First-principles data

Crystal, Symmetry, System, Theory, Remark, Result
clean W(110), -, "ordered monolayer of the alcohol C8H18O (R-OH → RO* + ½ H2, R = octyl), surface density 4.72 molecules per nm², 1 in each cell", r2SCAN+rVV10 on rev-vdW-DF2 geometries, this kind of calculation missed its lab check; such changes were mostly too negative, work function difference (coated minus uncoated) -2.47 eV
a-In–Ga–Zn–O with cation ratio In:Ga:Zn = 10:1:1, -, "O atom (bonded to 4 In; 2.71 Å from the defect) at interstitial H (charge +1; as a hydroxyl; nearest metals Zn at 2.2 Å, In at 2.6 Å, In at 2.7 Å, In at 2.8 Å and In at 2.9 Å)", HSE06 on r2SCAN geometries, such values missed their lab check; a learned potential made the glass, C_Q(¹⁷O) -2.11 MHz
α-aluminium oxide, R3̄c, "substitutional nitrogen on the oxygen site, charge +2, spin 1/2, about C1 symmetry, nucleus: Al with 6 O at 1.84 to 2.04 Å, 2.88 Å from the atom with the most spin", DD-PBE0 on HSE06 geometries, -, e²qQ/h of ²⁷Al 6.36 MHz; site spin magnetisation (Voronoi-cell integration) 0.008 electrons
gas-phase dissociative electron attachment e⁻ + Ni(iPr-amd) → Ni⁻ + iPr-amd, -, "iPr-amd: N,N'-diisopropylacetamidinato", ωB97M-V//ωB97X-D3(BJ), not checked against measurements, thermochemical reaction threshold ΔE(0 K) 2.24 eV
lone Cu adatom on two epitaxial Pt monolayers strained to the in-plane lattice of the underlying Ir(111), -, -, transition-state theory on RPBE with r2SCAN+rVV10's prefactor, not checked against measurements; the added element's arrangement is assumed, hopping rate per path in the easiest direction at 25 °C 1.2e+10 s⁻¹; hopping rate per path in the easiest direction at 100 °C 3.6e+10 s⁻¹
AlH₂(N(CH₃)₃)* decomposition to AlH₂* and N(CH₃)₃* over Co(0001), -, -, rev-vdW-DF2, "this method missed its lab check; only an estimate, as no saddle converged; a reactant or product has no intact minimum; further bonds break past the saddle", activation energy from the adsorbed reactant 1.44 eV
free-standing rutile (P42/mnm) TiO₂(100) slab with 6 cation layers, -, "lattice relaxed parallel to the surface, original as-cut areas, both faces bare", HSE06 on r2SCAN+rVV10 geometries, this method missed its lab check; the k-mesh can miss a band edge, ionization energy from the bulk VBM averaged over both surfaces 8.50 eV
interface-adjacent H interstitial in the Al₂O₃/GaN(0001) heterostructure, -, "5.1 Å into the GaN from interface 2, the N face, (000-1), of GaN against Al2O3, bonded to 1 N at charge +1, bonded to 3 Ga at charge -1, Fermi level at the VBM of GaN, against H2 molecules", hybrid DFT (HSE06), one site in one model; not checked against measurements, E_f (q = +1) -0.95 eV; E_f (q = 0) 3.00 eV; E_f (q = -1) 4.95 eV
"hydrogenated amorphous silicon nitride (a-SiN:H, 20 at.% H, Si₄₄N₆₂H₂₆ supercell)", -, "reaction Si-H + HF → Si-F + H2 of one molecule with one Si-H bond, one representative scissile bond of 1.49 Å, first coordination shells: 1 H and 3 N around the attacked Si, 1 Si around the leaving H", r2SCAN+rVV10, "barely checked against measurements; the glass is a bond-switching model; probably about 0.2 eV too low, to judge by coupled cluster on molecules", ΔE‡ (relative to the separated gas molecule and glass) 1.37 eV; activation energy E_a from the lowest-energy pre-reaction state at the bond 1.91 eV
amorphous SiO₂ with a surface OH density of 4.1 nm⁻², -, "C atom (in a molecule with no bond to the surface; bonded to H and 2 C; one of 5 alike) of intact adsorbed benzaldehyde, surface coverage 0.69 nm⁻²", HSE06 ΔSCF on r2SCAN+rVV10 geometries, "its lab check passed, but had no case like this; one small patch, and a learned potential made the glass; the surface is metastable, as it has a lower form; at best metastable, as a reacted form is lower", "C 1s BE (vs. E_vac of the adsorbate-free surface, one-point calibration to experiment) 290.27 eV"
the reaction SiI3OCH3* → CH3O* + SiI3* on Si-terminated TaSi2(10-12), -, -, harmonic transition-state theory on RPBE//rev-vdW-DF2, "the path may rise further; only an estimate, as no saddle converged; further bonds break past the saddle", "log10 k_b (s⁻¹ per site, unit coverages) at 300 °C -0.2; log10 of the probability of reaction per surface impingement from the gas at 300 °C -15.0"
Ce-alloyed polar Pca2₁ Hf₀.₅Zr₀.₅O₂ with Ce on 25% of cation sites, -, "at zero stress, single quasirandom Hf₁₂Zr₁₂Ce₈O₆₄ supercell without domain walls, tensor axes: 1 long axis, 3 along P (P = 0 in fluorite)", DFT (PBEsol), not checked against measurements, stress-form piezoelectric constant (e31) -0.33 C/m2; stress-form piezoelectric constant (e32) -0.84 C/m2; stress-form piezoelectric constant (e15) -0.02 C/m2; stress-form piezoelectric constant (e24) 0.77 C/m2
hafnium zirconate, Pc, "oxygen–hafnium divacancy (v(O)–v(Hf)), polar orthorhombic phase, Hf and Zr in alternate (001) planes, charge -1, spin 1/2, on the O site with 2 Hf and 1 Zr at a mean 2.11 Å, about C1 symmetry, nucleus: Hf with 8 O at 2.05 to 2.70 Å, 2.7 Å from the atom with the most spin", r2SCAN on HSE06 geometries, this charge is never the stable one; the isotropic part lacks core polarization, isotropic hyperfine coupling constant of ¹⁷⁷Hf -7.70 MHz; dipolar ¹⁷⁷Hf hyperfine coupling constant T (A∥ = a_iso + 2T) -0.38 MHz
Cl-loss channel forming GeHF⁻ in DEA to gaseous GeHFCl, -, -, r2SCAN-D4//ωB97X-D3(BJ), not checked against measurements, thermochemical reaction threshold ΔE(0 K) 1.71 eV
cubic diamond (carbon), -, "hydrogen-silicon pair (Hᵢ–Si(C)), charge +1, C1 symmetry, local vibrational mode: the 2nd highest of 2", DFT (r2SCAN), -, harmonic wavenumber ν̃ 1683 cm^-1; harmonic frequency calculated in the 96-atom host supercell with one k-point 1742 cm^-1; harmonic wavenumber with deuterium substituted for the hydrogen atom of the defect 1431 cm^-1
Si₃N₄/Si(111) interface, -, model's 61 N atoms bonded to three Si in the amorphous Si3N4 in a stack, PBEsol on HSE06 geometries, atoms' shifts narrowly missed their lab check; one small model of the interface, "mean initial-state N 1s binding energy shift relative to the average in the amorphous Si₃N₄ interior 0.11 eV; min ΔE_B(N 1s, initial state) relative to the amorphous Si₃N₄ interior mean -0.87 eV; maximum initial-state N 1s XPS chemical shift, measured from the mean peak position inside the amorphous Si₃N₄ 0.98 eV"
Si₂H₆* dissociation to 2 SiH₃* on the Co/Si termination of CoSi(100), -, -, rev-vdW-DF2, not checked against measurements, ΔE of reaction with adsorbates at infinite separation -0.26 eV
gaseous Si(nPr)Cl, -, name: chloro(propyl)silicon, ωB97X-D3(BJ), -, zero-point energy 2.601 eV
Hacac (enol) on bare AlN(101̄0), -, "coverage 1.08 per nm², reacted: split into C5H7O2 (on Al and N) and H (on N), 1 O-H bond opened", rev-vdW-DF2//r2SCAN+rVV10, not checked against measurements; other products may be lower, reactive adsorption energy from the gas (negative if exothermic) -4.63 eV
(2×1)-reconstructed Si(100) carrying one H on every dimer atom, -, "etch step (*Ge)2(*SiH)SiF + HF(g) → (*Ge)(*SiH)SiF2 + *GeH (HF breaking the Si-Ge back bond; Ge in place of two of the site's Si neighbours), A = 1.18 nm² per surface cell", HSE06-D3(BJ)//r2SCAN+rVV10, not checked against measurements, E_ads before reaction (negative = bound) -0.32 eV; reaction energy referenced to the separated reactants -0.53 eV
reaction cyclo[C(C(C)(CH2))CCC(CH2)CHCH]* → cyclo[C(CC)CCC(CH2)CHCH]* + CH2* on Ru(10-15), -, -, r2SCAN+rVV10//rev-vdW-DF2, not checked against measurements, ΔE of reaction with adsorbates at infinite separation 0.23 eV
"Hf_Nb in NbSi₂(101̄2) (Si-terminated, site depth 0.7 Å)", -, -, r2SCAN+rVV10 on rescaled rev-vdW-DF2 geometries, the same calculation in rev-vdW-DF2 missed its lab check on pure metals, substitutional energy of Hf at the Nb site (μ_Hf and μ_Nb from the pure solids) 0.11 eV; segregation energy E_seg with respect to the same type of site at a depth of 4.1 Å (negative if this site is favoured) -0.20 eV
amorphous Ga-Zn oxide (Ga:Zn = 5:1), -, "O atom (bonded to 2 Ga and 1 Zn at 1.84 to 2.08 Å), defect-free, quenched sample 2", HSE06 on r2SCAN geometries, such values missed their lab check; a learned potential made the glass, C_Q(¹⁷O) 3.57 MHz
a-In–Ga–Zn–O with cation ratio In:Ga:Zn = 2:1:1, -, "O atom (bonded to 4 In; 3.97 Å from the defect) at interstitial H (charge -1; as a hydroxyl; nearest metals Ga at 2.4 Å, In at 2.7 Å, In at 2.9 Å, Zn at 2.9 Å and In at 3.1 Å)", HSE06 on r2SCAN geometries, "such values missed their lab check; a learned potential made the glass; the structure isn't a minimum in HSE06; it may ionize in a larger cell; metals trap two of the electrons, and in HSE06 such forms are almost never as stable as charge +1; includes a lasting rearrangement of the glass", C_Q(¹⁷O) 2.38 MHz
"aqueous conversion of [Pb(NH3)2(H2O)2]²⁺ (distorted seesaw, singlet) to [Pb(NH3)2(H2O)]²⁺ (trigonal pyramidal, singlet)", -, stoichiometry completed with H₂O(l), ωB97M-V/SMD//B3LYP-D4 with no outer waters, not checked against measurements, standard Gibbs free energy change at 25 °C 2.4 kJ mol⁻¹
amorphous In-Ga mixed oxide with a molar In-to-Ga ratio of 1:2, -, nearest metal to an H on metal at interstitial H (charge -1), HSE06 on r2SCAN geometries, "such values missed their lab check, which had only other elements; a learned potential made the glass; some sites include a lasting rearrangement of the glass; most sites probably have a lower form", ¹¹⁵In C_Q magnitude (mean of 4 In sites) 271 MHz; lower end of the range of ¹¹⁵In C_Q magnitudes at 4 indium sites 213 MHz; max abs(C_Q) for ¹¹⁵In over 4 sites where that atom is In 384 MHz; 1σ dispersion in the magnitude of C_Q (e²qQ/h) for ¹¹⁵In over 4 indium sites 79 MHz
"(Ca, Zr)-codoped w-Al₀.₇₅Sc₀.₂₅N with Ca on 4.17% and Zr on 4.17% of cation sites", -, "fully relaxed, single Al₃₂Sc₁₂Zr₂Ca₂N₄₈ SQS", DFT-LDA, -, "longitudinal bulk acoustic wave velocity along the c axis, open circuit 8.59 km/s"
amorphous InGaZnO4 (cooled at 270 K/ps), -, "Ga atom (bonded to 4 O; 2.60 Å from the defect) at interstitial H (charge +1; as a hydroxyl; nearest metals Zn at 2.5 Å, Ga at 2.6 Å, In at 2.6 Å, Zn at 2.9 Å and In at 3.1 Å)", HSE06 on r2SCAN geometries, "such values missed their lab check; a learned potential made the glass; the sign means little, as η is near 1", ⁷¹Ga C_Q -22.3 MHz
gaseous Fe(PF3)⁺, -, "quartet, cation of: (trifluorophosphine)iron", ωB97X-D3(BJ), -, r(Fe-P) 2.253 angstrom
elementary step SiN(C(CH₃)(NCH₃))(CH₃)* → Si* + Me-amd* over Ni(111), -, "Me-amd: N,N'-dimethylacetamidinate", harmonic transition-state theory on rev-vdW-DF2, this method missed its lab check on barriers, "log10 k_fwd (s⁻¹) at 200 °C 9.1; log10 k_fwd (s⁻¹) at 300 °C 9.6; log10 k_fwd (s⁻¹) at 400 °C 10.0; log10 k_b (s⁻¹ per site, unit coverages) at 300 °C 10.5"
one W atom on defect-free freestanding single-layer 1T-TiS₂, -, as adsorbed, r2SCAN+rVV10, -, net Bader charge of W 0.90 e; site-projected moment of W (Hirshfeld scheme) 0.00 μB; net spin magnetization 0 μB; shortest W-S distance 2.25 angstrom; shortest W-Ti distance 2.76 angstrom
dissociative attachment process e + SiFCl₂I → Cl⁻ + SiFClI in the gas phase, -, -, B2GP-PLYP-D3(BJ)//ωB97X-D3(BJ), not checked against measurements, thermochemical reaction threshold ΔE(0 K) 1.07 eV